Formula; Space group; Case; Theory; 300 K hole mobility in the direction normal to the strained plane [cm²/Vs]; expt.
wurtzite boron monophosphide; P63mc; -1% isotropic strain within the (0001) plane; PBEsol on HSE06 bands + SOC; 1667; unstrained BP (sphalerite, F-43m): hole mobility 70 cm²/(V s) (300 K, low-temperature form)